Task: estimate the DFT-PBEsol result for WZr in Cmmm.
Answer: density 12.72 g/cm³, mean distance to the nearest neighbour 2.850 Å, lattice constant a 3.265 Å, lattice constant b 4.706 Å, lattice constant c 4.673 Å and mean distance from the W site to its 14 nearest neighbours 3.047 Å

Q: What does GW (G0W0@PBE) give for KO3Br in R3m (-1% biaxial strain in the (0001) plane)?
A: The calculated smallest direct gap is 6.569 eV.